| Crystal | Space group | System | Functional | Remark | Result |
|---|---|---|---|---|---|
| diamond-cubic Ge | Fd-3m | As on Ge's site next to a vacancy of Ge, at the measured lattice, charge 0, spin 1/2, about Cs symmetry | r2SCAN on HSE06 geometries | probably depends on the cell's size; sensitive to the k-mesh | total spin-up minus spin-down population of the As atoms 0.00 electrons; total spin-up minus spin-down population of the Ge atoms 1.00 electrons |
| wurtzite GaN | - | complex formed by arsenic at the nitrogen position and iron at the gallium position, q = +2, S = 5/2, approximate Cs symmetry | DD-PBE0 on HSE06 geometries | a state with opposed spins is lower; not HSE06's ground state | total spin-up minus spin-down population of the As atoms 0.18 electrons; total spin-up minus spin-down population of the Fe atoms 3.55 electrons; total spin-up minus spin-down population of the Ga atoms 0.17 electrons; total spin-up minus spin-down population of the N atoms 1.10 electrons |
| cubic GaAs | - | platinum at the gallium position, q = -2, S = 1/2, approximate Cs symmetry | r2SCAN on HSE06 geometries | - | total spin-up minus spin-down population of the As atoms 0.44 electrons; total spin-up minus spin-down population of the Ga atoms 0.16 electrons; total spin-up minus spin-down population of the Pt atoms 0.40 electrons |